Simulation summary

At the HSE06 ΔSCF on r2SCAN geometries level, a Ga atom (neighbours O at 1.82, 1.90, 1.93 and 2.16 Å; H at 1.79 Å; nearest metal Zn at 2.99 Å; 1.79 Å from the defect) at an O vacancy holding one H (charge +1; as H on metal; the missing O was bonded to 1 In, 2 Ga and 1 Zn; nearest metals Ga at 1.9 Å, Zn at 2.1 Å, In at 2.3 Å, Ga at 2.5 Å and Ga at 2.9 Å) in non-crystalline InGaZnO4 (remark: not checked against measurements; a learned potential made the glass; without the cell's charged background, about 0.2 eV higher per unit of positive charge) shows a Ga 2p core-level shift (CLS) from the mean Ga binding energy in the pristine film of 0.23 eV.